{"formula": "Rb-Sr-Mg-Bi compound Rb2SrMgBi2", "sg": "P-4m2, No. 115", "xc": "MACE-MPA-0 (machine-learned potential)", "heat of formation [eV per atom]": -0.55}
{"formula": "lanthanum cobalt antimonide (La3CoSb)", "sg": "Pm-3m, No. 221", "xc": "r2SCAN-L", "heat of formation [eV per atom]": -0.57}
{"formula": "SbSF", "sg": "Pnma", "xc": "rVV10", "heat of formation [eV per atom]": -1.27}
{"formula": "Sn5C4Ge", "sg": "I-4m2", "xc": "DFT-r2SCAN", "heat of formation [eV per atom]": 0.71}
{"formula": "SrCaRu2P2", "sg": "Imma", "xc": "r2SCAN+SOC", "remark": "doubtful: it includes the strain energy of another functional's geometry", "heat of formation [eV per atom]": -0.94}
{"formula": "lithium gallium chloride (LiGaCl4)", "sg": "I-4, No. 82", "xc": "MS2", "remark": "doubtful: it includes the strain energy of another functional's geometry", "heat of formation [eV per atom]": -1.48}
{"formula": "PdSnS4", "sg": "C2/m", "xc": "DFT (LDA)", "heat of formation [eV per atom]": -0.46}
{"formula": "Ti3Mn3IrRh2Sn3", "sg": "Imm2, No. 44", "xc": "DFT-PBEsol", "heat of formation [eV per atom]": -0.47}
{"formula": "W2SiGe3", "sg": "Amm2, No. 38", "xc": "DFT-HSE06", "heat of formation [eV per atom]": -0.03}
{"formula": "nickel zinc germanide (Ni2Zn2Ge)", "sg": "P-3m1, No. 164", "xc": "PET-OMat-S (machine-learned potential)", "heat of formation [eV per atom]": -0.23}
{"formula": "vanadium palladium silver sulfide (V2PdAgS4)", "sg": "P-3m1, No. 164", "xc": "TM", "remark": "doubtful: it includes the strain energy of another functional's geometry", "heat of formation [eV per atom]": -0.75}
{"formula": "scandium manganese germanide (ScMnGe)", "sg": "P-62m, No. 189", "xc": "DFT-PBEsol", "heat of formation [eV per atom]": -0.60}
{"formula": "HfVSe2Te2", "sg": "P-3m1, No. 164", "xc": "rVV10", "heat of formation [eV per atom]": -0.62}
{"formula": "Li6NBr3", "sg": "P-3m1, No. 164", "xc": "DFT-PBEsol", "heat of formation [eV per atom]": -1.18}
{"formula": "La3Y3Zn3Al2Ga", "sg": "Imm2", "xc": "AM05", "remark": "doubtful: it includes the strain energy of another functional's geometry", "heat of formation [eV per atom]": -0.33}
{"formula": "CdSc3O", "sg": "Pm-3m", "xc": "r2SCAN+rVV10", "heat of formation [eV per atom]": -1.58}
{"formula": "titanium silicide (TiSi)", "sg": "P6_3/mmc, No. 194", "xc": "RPA@r2SCAN", "heat of formation [eV per atom]": -0.44, "measured": "TiSi (Pnma): formation enthalpy -39.2 kcal/mol (298 K)"}
{"formula": "HfZr2CN2", "sg": "Immm, No. 71", "xc": "DFT-HSE06", "remark": "doubtful: it includes the strain energy of another functional's geometry", "heat of formation [eV per atom]": -1.62}
{"formula": "Hf-Nb-Mo compound HfNb2Mo3", "sg": "Cmmm, No. 65", "xc": "MACE-MPA-0 (machine-learned potential)", "heat of formation [eV per atom]": -0.07}
{"formula": "Ti2PdNiZn2In2", "sg": "P-4m2, No. 115", "xc": "AM05", "heat of formation [eV per atom]": -0.29}
{"formula": "KBa2SbO5", "sg": "Immm", "xc": "DFT-PBEsol", "heat of formation [eV per atom]": -2.18}
{"formula": "beryllium telluride (BeTe)", "sg": "Fm-3m, No. 225", "xc": "MS1", "heat of formation [eV per atom]": 0.11}
{"formula": "PbHg3SeTe3", "sg": "R3m, No. 160", "xc": "DFT-PBEsol", "heat of formation [eV per atom]": -0.12}
{"formula": "Co-Cu-Al compound Co2CuAl3", "sg": "C2/m, No. 12", "xc": "DFT-r2SCAN", "remark": "doubtful", "heat of formation [eV per atom]": -0.44}
{"formula": "Hf4PdAl", "sg": "I422", "xc": "DFT-PBEsol", "heat of formation [eV per atom]": -0.35}
{"formula": "Ti4RhAu3", "sg": "I4/mmm", "xc": "DFT-PBEsol", "heat of formation [eV per atom]": -0.48}
{"formula": "ZrRhCoAl", "sg": "F-43m", "xc": "rev-vdW-DF2", "remark": "not the ground state", "heat of formation [eV per atom]": -0.73}
{"formula": "K2HSI", "sg": "P2_1/m, No. 11", "xc": "TM", "heat of formation [eV per atom]": -1.19}
{"formula": "Al4N2PAs", "sg": "I-42m, No. 121", "xc": "DFT (LDA)", "remark": "doubtful: it includes the strain energy of another functional's geometry", "heat of formation [eV per atom]": -0.80}
{"formula": "Mg2Hg4S3Se3", "sg": "P2/m, No. 10", "xc": "SevenNet-0 (machine-learned potential)", "heat of formation [eV per atom]": -0.41}
{"formula": "yttrium rhodium fluoride (YRhF6)", "sg": "R-3, No. 148", "xc": "rev-vdW-DF2", "remark": "doubtful: it relaxed to a cell whose proportions differ from the given one's by over 8%", "heat of formation [eV per atom]": -2.82}
{"formula": "beta-Nb2C", "sg": "P-31m", "xc": "DFT (LDA)", "heat of formation [eV per atom]": -0.57, "measured": "Nb2C (phase not stated): formation enthalpy -45.4 kcal/mol (298 K)"}